DFT results

| formula | symmetry | case | method | remark | result |
|---|---|---|---|---|---|
| TiPt | P4/mmm | (110) surface, 17.7 Å film | DFT-r2SCAN | - | workfunction 4.31 eV |
| (10-11)-oriented hcp nickel surface | - | slab thickness = 3.7 Å | vdW-DF2 | - | near-Fermi-level density of states (DOS, window half-width ≈ 0.2 eV) 2.126 states/eV per atom; spin polarization near EF -83.16 %; maximum site-projected spin moment 0.781 Bohr magnetons |
| tantalum(III) nitride | I4₁md | - | DFT-r2SCAN | - | unit-cell edge length a 2.902 Å; length of lattice vector c 10.23 Å |
| Ti₃Pt₃GeSi₂ | Imm2 | neutral Ti vacancy (site 1 of 2), 36 atoms/cell | DFT-HSE06 | - | theoretical maximum gap around the Fermi energy 0.712 eV |
| CaNi₂Ga₂ | P4/nmm | - | DFT-PBEsol | - | near-Fermi-level density of states (DOS, window half-width ≈ 0.2 eV) 0.612 states/eV per atom; Hill-averaged shear modulus GH 23.24 GPa; VRH-averaged elastic modulus E 64.62 GPa; single-crystal elastic constant C11 141.2 GPa; single-crystal elastic constant C12 54.36 GPa; single-crystal elastic constant C13 93.84 GPa |
| YZr₄N₄ | I4/m | O-on-N substitution, 1 of 16 replaced | r2SCAN+D3(BJ) | doubtful: it includes the strain energy of another functional's geometry | substitution energy E_sub -1.49 eV |
| (101)-oriented Lu₂Au₂Sn surface | P4₂/mnm | slab thickness = 10.5 Å | DFT-HSE06 | doubtful: it includes the strain energy of another functional's geometry | surface energy σ 1.08 J/m^2 |
| YNbNi₂Sn₂ | R3m | neutral Nb vacancy, pure-element reservoirs, 24-atom supercell | DFT-r2SCAN | - | ΔEf 3.42 eV |
| Ga2TaSbO8 | Cmmm | Sn substituting for Ga, 1 in 8 | DFT-r2SCAN | - | unit-cell edge length a 6.467 Å; b-axis lattice constant 6.619 Å; length of lattice vector c 6.170 Å; ⟨dNN⟩ (dopant site, 6-fold coordination) 2.050 Å; relative change in volume per atom 1.711 % |
| Ta2VO6 | P42/mnm | Mo substituting for Ta, 1 in 8 | r2SCAN+rVV10 | not the ground state | cell spin magnetic moment 11 Bohr magnetons; maximum site-projected spin moment 2.076 Bohr magnetons |
| silver tetrathioarsenate | Pmn2₁ | - | HISS | doubtful | theoretical maximum gap around the Fermi energy 2.307 eV |
| Sb8Te3 | C2/m | neutral Sb interstitial, 33-atom cell | r2SCAN+D4 | - | near-Fermi-level density of states (DOS, window half-width ≈ 0.4 eV) 0.282 states/eV per atom |
| BaAg₂SnS₃Se | P1 | Cl-on-Se substitution, 1 of 4 replaced | DFT-r2SCAN | - | unit-cell edge length a 6.454 Å; b-axis lattice constant 6.503 Å; length of lattice vector c 6.517 Å; ⟨dNN⟩ (dopant site, 2-fold coordination) 2.734 Å; relative change in volume per atom 0.115 % |
| AlTaSe₄ | P2/m | - | HSE06+D3(BJ) | - | near-Fermi-level density of states (DOS, window half-width ≈ 0.4 eV) 0.099 states/eV per atom |
| (110)-oriented CoNiCuAl₃ surface | P4mm | slab thickness = 4.1 Å | DFT-HSE06 | doubtful: it includes the strain energy of another functional's geometry | surface energy σ 1.55 J/m^2 |
| Ni4Cu3 | I4/mmm | - | DFT-r2SCAN | - | unit-cell edge length a 2.482 Å; length of lattice vector c 24.74 Å; crystallographic density Dx 9.271 g/cm^3; average nearest-neighbor distance ⟨dNN⟩ 2.448 Å; shortest interatomic distance d_min 2.423 Å |
| Zn2InAl2 | I4/mmm | (100) surface, 5.9 Å film | BEEF-vdW | - | near-Fermi-level density of states (DOS, window half-width ≈ 0.2 eV) 0.476 states/eV per atom |
| Mn₃Fe₆Si₂Ge | Immm | - | HSEsol | doubtful: the cell isn't fully relaxed | magnetic moment 2.23 Bohr magnetons per atom |
| (001)-oriented Ba₂InO₄ surface | I4/mmm | slab thickness = 19.8 Å | SG4 | - | workfunction 3.93 eV |
| Y₂Rh₃PdGa₄ | C222 | La-on-Y substitution, 1 of 6 replaced | DFT-PBEsol | - | near-Fermi-level density of states (DOS, window half-width ≈ 0.4 eV) 0.556 states/eV per atom |
| Ca2Ir4Ga3Sn | P-4m2 | neutral Sn-on-Ir antisite (site 2 of 3), 30-atom cell, from the pure elements | TPSS | doubtful: it includes the strain energy of another functional's geometry | ΔEf 1.01 eV |
| Mn₂PtNi₉ | Cmmm | neutral C interstitial, 24 atoms/cell | optB86b-vdW | - | near-Fermi-level density of states (DOS, window half-width ≈ 0.4 eV) 1.257 states/eV per atom; spin polarization near EF -1.64 %; cell spin magnetic moment 18.99 Bohr magnetons; maximum site-projected spin moment 3.223 Bohr magnetons |
| beta-As2Te3 | R-3m | Pb substituting for As, 1 in 14 | r2SCAN+D3(BJ) | - | unit-cell edge length a 4.072 Å; length of lattice vector c 30.09 Å; ⟨dNN⟩ (dopant site, 6-fold coordination) 3.136 Å; relative change in volume per atom 2.397 % |
| Pd₃In | Pm-3m | - | WC | - | near-Fermi-level density of states (DOS, window half-width ≈ 0.4 eV) 0.755 states/eV per atom |